Within r²SCAN, a Zn atom (bonded to 4 O; to 5 O without the defect; 2.65 Å from the defect) at an O vacancy holding one H (charge -1; as H on metal; the missing O was bonded to 2 In and 2 Zn; nearest metals Zn at 1.9 Å, In at 2.1 Å, Zn at 2.7 Å, In at 3.0 Å and Ga at 3.2 Å) in amorphous multicomponent oxide with In, Ga and Zn cations in a mole ratio of 1:1:2 (remark: not checked against measurements; a learned potential made the glass; metals trap two of the electrons, and in HSE06 such forms are almost never as stable as charge +1; without the cell's charged background, about 0.2 eV higher per unit of positive charge; with the core hole its sign may differ) is found to have a Zn 1s binding energy shift in the initial-state approximation, relative to the Zn mean in the pristine film of 0.68 eV and a Zn 1s binding energy shift in the initial-state approximation, relative to the same atom without the defect of 0.28 eV. gaseous ZnMe(SMe) (name: (methanethiolato)(methyl)zinc) was studied in binary-encounter-Bethe (BEB) theory on G0W0 levels//ωB97X-D3(BJ) (remark: not checked against measurements), where its peak position of the electron-impact ionization cross section equals 71 eV. the process NH$_2$OH + SiH(OH)$_3$ → Si(OH)$_3$(ONH$_2$) + H$_2$ in the aqueous phase (solutes in molecular (undissociated) form, 1 M in pure water, implicit solvation only) was studied in DLPNO-CCSD(T)/CBS//B3LYP-D4 plus ωB97M-V/SMD solvation (remark: checked against only a few measurements), where its reaction free energy at 25 °C equals -74.8 kJ/mol. perovskite PbTiO3 ((110) film at 0% biaxial strain, space group P1) was studied in r2SCAN+rVV10 (remark: not checked against measurements), where its oxygen character of the valence-band-edge states equals 0.66, its lead character of the valence-band-edge states equals 0.33 and its fraction of Ti character at the bottom of the conduction band equals 0.97. Within r2SCAN-D4/SMD//B3LYP-D4, the aqueous cleavage of the Si-Br bond of Si(SiH3)3-Br (a cluster model of silicon after a halogen's etch) by water (no further explicit waters, etchant at 1 mol/L, direct path with no adduct) (remark: this method missed its lab check; the change with temperature is unreliable; rough, as its top isn't a saddle) is found to have a log10 of the Eyring rate constant per bond (s⁻¹) in pure water at 80 °C of -4.2 and a log10 of the Eyring rate constant per bond (s⁻¹) in pure water at 160 °C of -1.8. P trapped at a vacancy of N in Ti2N (P42/mnm) (P next to 6 Ti) was studied in r²SCAN, where its nearest P–Ti separation equals 2.25 Å and its off-center displacement of P from the vacancy at the nearest ideal N site equals 0.00 Å. Within harmonic transition-state theory on r2SCAN+rVV10//rev-vdW-DF2, the reaction MoCl5* → MoCl4* + Cl* on Si-terminated tetragonal MoSi2(112) precovered with 6.5 CH3 per nm² (1.24 nm² cell) (remark: the same calculation in rev-vdW-DF2 missed its lab check on clean surfaces' barriers; the surface itself rearranges; includes a transfer of charge that depends on the cell, and is probably overstated; it may split as it lands; the layer has a lower arrangement that the search missed; may include a further rebuilding of the surface; may be too fast, as any rise to the separated fragments isn't counted) is found to have a lg(k$_{fwd}$/s⁻¹) at 200 °C of 6.2, a lg(k$_{fwd}$/s⁻¹) at 300 °C of 7.4 and a lg(k$_{fwd}$/s⁻¹) at 400 °C of 8.2. The band of the up-and-down vibration of H bonded to three Rh (one mode per cell) at the reacting site before the step Br* + H* → HBr (earlier: HBr dissociates at a bond to H) on clean Rh(111) (cell area 1.0 nm²) was studied in r2SCAN+rVV10 (remark: such values missed their lab check in r2SCAN+rVV10), where its harmonic normal-mode frequency equals 1129 1/cm and its harmonic vibrational frequency upon H-to-D isotopic substitution equals 799 1/cm. the reaction Al(dmap)(CH3)2* → Al(CH3)2* + dmap* on Al-terminated Ni2Al3(10-11) (dmap: 1-dimethylamino-2-propoxide) was studied in rev-vdW-DF2 (remark: this method puts whole depositions too far uphill), where its ΔE$_{rxn}$ (species adsorbed separately) equals -0.32 eV. Within LAK on r2SCAN geometries, a Zn atom (bonded to 4 O at 1.94 to 2.05 Å) (the higher in coupling of 2 such) in amorphous multicomponent oxide with In, Ga and Zn cations in a mole ratio of 1:3:6 (sample 7, generated by quenching, no defect introduced) (remark: such values missed their lab check; a learned potential made the glass) is found to have a zinc-67 quadrupolar coupling C_Q of 11.4 MHz. Within rev-vdW-DF2, the reaction Al(EtCp)(CH3)2* → Al(EtCp)(CH3)* + CH3* on Al/Ru-terminated RuAl(110) is found to have a r(Al···C) of the scissile bond in the transition structure of 2.38 Å, a ν$_{imag}$ of the transition state (magnitude, slab frozen) of 67 1/cm, a net atomic Bader charges summed over the adsorbate in the transition state of -0.26 e and a ΔZPE‡ (forward) of 0.01 eV. Within ωB97M-V/C-PCM//B3LYP-D4, the process NH$_2$OH + SiH(OH)$_2$(SiH$_3$) → SiH(OH)$_2$(ONH$_2$) + SiH$_4$ in the aqueous phase (solutes in molecular (undissociated) form, 1 M in pure water, implicit solvation only) (remark: checked against only a few measurements) is found to have a reaction free energy at 25 °C of -120.0 kJ/mol. Within PBEsol ΔSCF on r2SCAN geometries, Os on Ga's site in wurtzite GaN (P63mc) (charge +1, atom: N with 1 Os at 1.96 Å and 3 Ga at 1.98 to 1.99 Å, 2.0 Å from the defect) (remark: such values missed their lab check) is found to have a N 1s core-level shift relative to the perfect crystal of 0.90 eV. B-site vanadium in cubic BAs (F$\bar{4}$3m) was studied in r²SCAN (remark: this charge state isn't settled), where its Bader charge of the V atom in charge state +1 equals 1.14 e. A $\mathrm{Ca_{Al}}$-$\mathrm{Cl_{O}}$ pair in sapphire (Al$_2$O$_3$) (charge +1, spin 1/2, about C1 symmetry, nucleus: Cl with 3 Al at 2.13 to 2.24 Å and 1 Ca at 2.51 Å, part of the defect, 6.03 Å from the atom with the most spin) was studied in HSE, where its eQV_zz/h for ³⁵Cl equals 16.3 MHz, its quadrupole asymmetry parameter equals 0.87, its atomic spin population (Voronoi partitioning) equals 0.002 electrons and its local p-channel spin population (PAW-sphere projection) equals 0.002 electrons. An ordered monolayer of C6H6O (R-OH → RO* + H*, R = phenyl, H* on a surface anion) on bare MgO(100) surface (coverage 3.79 molecules nm⁻², 2 per surface cell) was studied in r2SCAN+rVV10 on rev-vdW-DF2 geometries (remark: not checked against measurements; protons moved, so the layer isn't quite the equation's product), where its SAM formation energy per molecule vs the unfunctionalized surface and gas-phase precursor (negative if exothermic) equals -1.28 eV. Within r²SCAN, the point defect $\mathrm{Ce_{Zr}}$ in zircon (ZrSiO$_4$) is found to have a d$_{NN}$(Ce–O) at q = -1 of 2.29 Å and a Ce off-site displacement, q = -1 of 0.01 Å. Within PBEsol on HSE06 geometries, C on Si's site next to F on C's site in 4H-SiC (P63mc) (4H polytype, charge +2, spin 1/2, on the hexagonal site of Si and the quasi-cubic site of C, about Cs symmetry, nucleus: Si with 4 C at 1.88 to 1.93 Å, 3.03 Å from the atom with the most spin, mean of 2 alike) (remark: the isotropic part lacks core polarization) is found to have an A$_{iso}$(²⁹Si) of -31.7 MHz and a b(²⁹Si) (A∥ = a + 2b) of -1.46 MHz. Within r2SCAN+rVV10, a bilayer of BiTeBr (Te-Bi-Br from the bottom) sliding from AbC AbC to AbC BcA stacking (bottom-up stacking notation, uppercase anions) is found to have a lattice const. (fixed to the 1L value) of 4.276 Å. Within r2SCAN+rVV10, the band of the scissor of CH2 bonded to two C (mixed with the bend of CH bonded to two C and Ir; C-C stretch of CH bonded to two C and Ir; 5 modes per cell) at the reacting site after the step O-H* + Ir(EtCp)(cod) → O-Ir(cod)* + EtCpH (cod = 1,5-cyclooctadiene) on (101) surface of α-cristobalite SiO$_2$ with 4.9 Q³ silanols/nm² (cell area 1.6 nm²) (remark: such values missed their lab check in r2SCAN+rVV10; the product may have lower forms) is found to have a mean harmonic wavenumber weighted by IR intensity of 1473 1/cm and a harmonic vibrational frequency upon H-to-D isotopic substitution of 1155 1/cm. Within B2GP-PLYP-D3(BJ)//ωB97X-D3(BJ), the gas-phase dissociative ionization e⁻ + CoCp(CO)(NCMe) → Co(CO)(NCMe)⁺ + Cp + 2 e⁻ (NCMe: acetonitrile) (remark: not checked against measurements; a ground state's spin is unsure) is found to have a thermodynamic threshold energy at 0 K of 9.19 eV. the surface reaction Si$_3$H$_8$(ads) + I(ads) → SiH$_3$SiH$_2$SiH$_2$(ads) + HI(ads) on Si/Ti-terminated Ti$_5$Si$_3$(0001) was studied in optB88-vdW//rev-vdW-DF2 (remark: not checked against measurements; the program warned about an electronic state; an adsorbate has partly split), where its ΔE$_{rxn}$ (species adsorbed separately) equals 1.74 eV. the vapor-phase protolysis RuOF$_4$ + (CH$_3$)$_3$CNH$_2$ -> RuO((CH$_3$)$_3$CNH)F$_3$ + HF was studied in transition-state theory with Eckart tunneling on ωB97M-V//ωB97X-D3(BJ) (remark: this method missed its lab check on rates; overstated, as the saddle lies below the reactants), where its base-10 logarithm of the high-pressure-limit probability of reaction per collision at 100 °C equals -0.1, its base-10 logarithm of the high-pressure-limit probability of reaction per collision at 200 °C equals -0.7, its base-10 logarithm of the high-pressure-limit probability of reaction per collision at 300 °C equals -1.5 and its base-10 logarithm of the high-pressure-limit probability of reaction per collision at 400 °C equals -2.1. the sublimation 1/3 Al3(C5Me5)3H6(s) → AlC10H17(g) (molecular crystal, space group Pna21, 4 formula units per primitive cell) was studied in r2SCAN-D4//rev-vdW-DF2 (remark: the same calculation in rev-vdW-DF2 missed its lab check on differences between like compounds), where its static sublimation energy without vibrational contributions equals 119.4 kJ/mol and its approximate solid-to-gas enthalpy change at 298 K (static energy change − 2RT) equals 114.5 kJ/mol.